First-principles data

CH3CH(CH3)NC(CH2)NC(CH3)CH3 adsorbed on Al/Cu-terminated η2-CuAl(001) (axes b < c < a) | rev-vdW-DF2 | nearest surface Cu distance from adsorbate C: 2.19 Å | nearest surface Al distance from adsorbate N: 1.89 Å | nearest surface Al distance from adsorbate C: 2.10 Å | longest carbon-carbon bond length in the adsorbate: 1.54 Å | d_max(C-N) within the adsorbate: 1.49 Å